Calculated properties

reaction Rh(C2H4)2(acac)* + O* → Rh(CH3C(O)CHC(CH2)O)(C2H4)2* + OH* on Rh(211) precovered with 7.9 O per nm², 1.78 nm² cell, acac: acetylacetonate by optB88-vdW//rev-vdW-DF2 (remark: the same calculation in rev-vdW-DF2 missed its lab check on clean surfaces' barriers; the barrier may be too high, as the path starts above the reactants' lowest state; it binds differently on the clean surface; the clean surface's cell may differ in width) → coverage-induced shift of the transition-state energy from its clean-surface value, both relative to the gas phase 2.40 eV
elementary step (CH₃)₃CNH₂(ad) → (CH₃)₃CNH(ad) + H(ad) on acac-modified Mo(110) (ligand density 2.3 nm⁻²), 1.75 nm² cell, acac: acetylacetonate by r2SCAN+rVV10//rev-vdW-DF2 (remark: the same calculation in rev-vdW-DF2 missed its lab check on clean surfaces' barriers; the layer has a lower arrangement that the search missed; the barrier may be too high, as the path starts above the reactants' lowest state; the clean surface's cell may differ in width) → coverage-induced shift of the transition-state energy from its clean-surface value, both relative to the gas phase 0.81 eV
SiH(CH₃)₃(ads) → SiH(CH₃)₂(ads) + CH₃(ads) on Ru(0001) at an acac precoverage of 2.5 nm⁻², 1.59 nm² cell, acac: acetylacetonate by r2SCAN+rVV10//rev-vdW-DF2 (remark: the same calculation in rev-vdW-DF2 missed its lab check on clean surfaces' barriers; the saddle has no imaginary mode on a rigid slab; DFT didn't follow the whole path; an earlier saddle may be higher; the clean surface's cell may differ in width) → coverage-induced shift of the transition-state energy from its clean-surface value, both relative to the gas phase 0.06 eV
reaction Ir(hfac)(CO)2* → Ir(CO)2* + hfac* on Ir(211) precovered with 7.7 O per nm², 1.82 nm² cell, hfac: hexafluoroacetylacetonate by r2SCAN+rVV10//rev-vdW-DF2 (remark: the same calculation in rev-vdW-DF2 missed its lab check on clean surfaces' barriers; it binds differently on the clean surface) → coverage-induced shift of the transition-state energy from its clean-surface value, both relative to the gas phase 3.67 eV